DFT results

At the DFT (r2SCAN) level, CaLaAl3O7 [P21] shows an abs(CQ) for La of 86.3 MHz and a La NQR frequency ν_NQR (highest line) of 18.3 MHz.
According to DFT (r2SCAN), Hf₃Sb₃Ti₂ [P6₃/mcm, no. 193] has an abs(CQ) for Ti of 18.8 MHz, a Ti NQR frequency ν_NQR (highest line) of 4.03 MHz, an electric field gradient (EFG) Vzz at antimony nuclei of 11.3 ×10²¹ V/m², a Sb-site field-gradient asymmetry parameter of 0.83, an abs(CQ) for Sb of 148 MHz and a Sb NQR frequency ν_NQR (highest line) of 40.2 MHz.
At the r2SCAN+rVV10 level, C₁₂H₈INO₂ [Fdd2, no. 43] shows an abs(CQ) for N of 1.21 MHz, a N NQR frequency ν_NQR (highest line) of 0.964 MHz, an electric field gradient (EFG) Vzz at iodine nuclei of 110 ×10²¹ V/m², an I-site field-gradient asymmetry parameter of 0.09, an abs(CQ) for I of 1836 MHz and an I NQR frequency ν_NQR (highest line) of 550 MHz.
According to DFT (r2SCAN), B₂InIr₂ [I4/mmm, no. 139] has an abs(CQ) for B of 1.26 MHz and a B NQR frequency ν_NQR (highest line) of 0.630 MHz.
At the r2SCAN+rVV10 level, LaRb₃Sc₂Se₆ [C2/m, no. 12] shows an abs(CQ) for Sc of 1.66 MHz and a Sc NQR frequency ν_NQR (highest line) of 0.352 MHz.
According to DFT (r2SCAN), As₂BaO₈Pt [C2/m, no. 12] has an abs(CQ) for As of 54.0 MHz and an As NQR frequency ν_NQR (highest line) of 27.0 MHz.
According to r2SCAN+rVV10, MnSbSe4 [P2/m] has an abs(CQ) for Sb of 31.2 MHz and a Sb NQR frequency ν_NQR (highest line) of 9.10 MHz.
According to DFT (r2SCAN), Ga₂MnTi [P4/mmm, no. 123] has an abs(CQ) for Mn of 24.7 MHz, a Mn NQR frequency ν_NQR (highest line) of 7.40 MHz, an electric field gradient (EFG) Vzz at gallium nuclei of -6.25 ×10²¹ V/m², a Ga-site field-gradient asymmetry parameter of 0.75, an abs(CQ) for Ga of 25.8 MHz and a Ga NQR frequency ν_NQR (highest line) of 14.1 MHz.
At the DFT (r2SCAN) level, BaCo₄P₄Sc [P4/mmm, no. 123] shows an abs(CQ) for Sc of 6.55 MHz, a Sc NQR frequency ν_NQR (highest line) of 1.40 MHz, an electric field gradient (EFG) Vzz at cobalt nuclei of -1.60 ×10²¹ V/m², a Co-site field-gradient asymmetry parameter of 0.77, an abs(CQ) for Co of 16.2 MHz and a Co NQR frequency ν_NQR (highest line) of 3.26 MHz.
According to r2SCAN+rVV10, ordered CdSnSb₀.₅P₁.₅ [C2, no. 5] has an abs(CQ) for Sb of 349 MHz and a Sb NQR frequency ν_NQR (highest line) of 97.9 MHz.
At the DFT (r2SCAN) level, AlCa₂Ge₃Ir₄ [P4̄m2, no. 115] shows an abs(CQ) for Al of 3.03 MHz and an Al NQR frequency ν_NQR (highest line) of 0.908 MHz.
At the r2SCAN+rVV10 level, CdCl₄NaRb [P2₁/m, no. 11] shows an abs(CQ) for Na of 1.84 MHz, a Na NQR frequency ν_NQR (highest line) of 0.929 MHz, an electric field gradient (EFG) Vzz at cadmium nuclei of 5.56 ×10²¹ V/m² and a Cd-site field-gradient asymmetry parameter of 0.67.
According to DFT (r2SCAN), Al₄LaPd₈ [I4/mmm, no. 139] has an abs(CQ) for Al of 6.42 MHz and an Al NQR frequency ν_NQR (highest line) of 1.93 MHz.
According to r2SCAN+U, CrO₄Ti [P2₁/c, no. 14] has an abs(CQ) for Ti of 19.4 MHz and a Ti NQR frequency ν_NQR (highest line) of 4.11 MHz.
According to DFT (r2SCAN), calcite-type AlBO3 [R-3c] has an abs(CQ) for B of 2.91 MHz, a B NQR frequency ν_NQR (highest line) of 1.45 MHz, an electric field gradient (EFG) Vzz at oxygen nuclei of -8.33 ×10²¹ V/m², an O-site field-gradient asymmetry parameter of 0.43, an abs(CQ) for O of 5.16 MHz and an O NQR frequency ν_NQR (highest line) of 1.50 MHz.
At the DFT (r2SCAN) level, CaLa₂Ni [Cmcm, no. 63] shows an abs(CQ) for La of 12.3 MHz, a La NQR frequency ν_NQR (highest line) of 2.37 MHz, an electric field gradient (EFG) Vzz at nickel nuclei of -2.47 ×10²¹ V/m², a Ni-site field-gradient asymmetry parameter of 0.52, an abs(CQ) for Ni of 9.66 MHz and a Ni NQR frequency ν_NQR (highest line) of 5.04 MHz.